crystal  system  theory  remark  thermodynamic threshold energy at 0 K [eV]
gas-phase dissociative electron attachment e⁻ + ZnMe(OAc) → ZnMe⁻ + OAc  -  PBE0-D3(BJ)//ωB97X-D3(BJ)  not checked against measurements  3.56
gas-phase dissociative electron attachment e⁻ + EtCOMe → CH3CH2CO⁻ + CH3  parent molecule: 2-butanone  ωB97M-V//ωB97X-D3(BJ)  not checked against measurements  3.19
dissociative electron ionisation of an isolated TiCl3(OAc) molecule into TiCl3⁺, neutral OAc and 2 outgoing electrons  -  ωB97M-V//ωB97X-D3(BJ)  not checked against measurements  13.07
process MnO(g) + e⁻ → Mn⁺(g) + O(g) + 2e⁻  -  CCSD(T)//ωB97X-D3(BJ)  not checked against measurements; a large triples correction  11.10
the gas-phase ion-pair formation e⁻ + AlFCl2 → AlCl2⁺ + F⁻ + e⁻  -  PBE0-D3(BJ)//ωB97X-D3(BJ)  not checked against measurements  11.04
dissociative (e,2e) reaction of gas-phase BOCl leading to neutral BO and the Cl⁺ ion  -  r2SCAN-D4//ωB97X-D3(BJ)  not checked against measurements  18.10
the gas-phase dissociative ionization e⁻ + SiH2(iPr) → SiH(iPr)⁺ + H + 2 e⁻  -  CCSD(T)//ωB97X-D3(BJ)  not checked against measurements  10.85
dissociative (e,2e) reaction of gas-phase RuBr2(CO)3 leading to neutral RuBr(CO)3 and the Br⁺ ion  -  B2GP-PLYP-D3(BJ)//ωB97X-D3(BJ)  not checked against measurements  14.29
the gas-phase dissociative ionization e⁻ + MoI5 → MoI4 + I⁺ + 2 e⁻  -  r2SCAN-D4//ωB97X-D3(BJ)  not checked against measurements; includes a large, rough spin-orbit shift  11.09
the gas-phase dissociative electron attachment e⁻ + Hf(NMe2)3(OiPr) → Hf(NMe2)2(OiPr)⁻ + NMe2  -  r2SCAN-D4//ωB97X-D3(BJ)  not checked against measurements  3.74
the gas-phase dissociative ionization e⁻ + ZnCl(acac) → ZnCl⁺ + acac + 2 e⁻  acac: acetylacetonato  B2GP-PLYP-D3(BJ)//ωB97X-D3(BJ)  not checked against measurements  13.18
production of NO⁻ plus Rh(CO)2 by dissociative attachment of a free electron to vapor-phase Rh(CO)2(NO)  -  B2GP-PLYP-D3(BJ)//ωB97X-D3(BJ)  not checked against measurements  2.14